Simulation summary

Lu2AuCuGe2 (P3m1) was studied in DFT (r2SCAN) (remark: doubtful), where its bare c-axis plasma frequency ω_p,c equals 1.092 eV and its ρ × λ parallel to the c axis equals 184.8 10⁻¹⁶ Ω m².